DFT results

We ran GGA-PBEsol on the Σ5 (210)[001] symmetric tilt coincidence-site-lattice boundary in CsCl-type NiAl with Si occupying the Ni site (one solute atom per 0.73 nm²) (remark: not checked against measurements) and found that its segregation energy from a substitutional site in bulk NiAl (negative if bound) (most stable site) is -1.29 eV.